Q: What does r2SCAN+rVV10, from the optical spectrum give for Bi3AsSe2 [C2/c]?
A: The free-carrier plasma energy is 5.91 eV.

Task: estimate the PBEsol, from the optical spectrum result for Pr4GaGe3 (praseodymium gallium germanide) [Pmm2, no. 25] (wavelength: 633, thickness: 10).
Answer: free-carrier plasma energy 2.99 eV

Task: estimate the r2SCAN, from the optical spectrum result for Y3Ge2 (yttrium germanide) [P4/mbm, no. 127].
Answer: free-carrier plasma energy 2.74 eV

Q: What does r2SCAN, from the optical spectrum give for ScAg2In4 intermetallic [P4/mmm, no. 123]?
A: The free-carrier plasma energy is 5.13 eV.

Task: estimate the r2SCAN+rVV10, from the optical spectrum result for Nb4GaC3 (niobium gallium carbide) [P6_3/mmc, no. 194].
Answer: free-carrier plasma energy 3.50 eV

Task: estimate the r2SCAN, from the optical spectrum result for KBa2Nb3O9 (potassium barium niobium oxide) [P-3m1, no. 164] (wavelength: 1000, thickness: 10).
Answer: free-carrier plasma energy 3.81 eV

Task: estimate the r2SCAN, from the optical spectrum result for Zr3Co8Cu intermetallic [R3m, no. 160] (wavelength: 633, thickness: 10).
Answer: free-carrier plasma energy 2.56 eV

Task: estimate the r2SCAN, from the optical spectrum result for ErNiSn intermetallic [Pnma, no. 62].
Answer: free-carrier plasma energy 3.66 eV

Q: What does r2SCAN, from the optical spectrum give for Pt4Si (platinum silicide) [P4/nmm, no. 129]?
A: The free-carrier plasma energy is 5.49 eV.

Task: estimate the r2SCAN, from the optical spectrum result for Heusler Au2ErIn.
Answer: free-carrier plasma energy 6.61 eV

Task: estimate the r2SCAN, from the optical spectrum result for Nb5W4 intermetallic [I4/mmm, no. 139].
Answer: free-carrier plasma energy 6.59 eV

Q: What does r2SCAN, from the optical spectrum give for CP2Sc4 [Pbam, no. 55]?
A: The free-carrier plasma energy is 2.30 eV.